DFT results

DFT (PBE) predicts that NO15Si8 in No. 5 has a largest spin moment on one atom of 0.514 μB.
HSE06 hybrid DFT gives NbNiO4 in No. 13 a largest spin moment on one atom of 0.910 μB.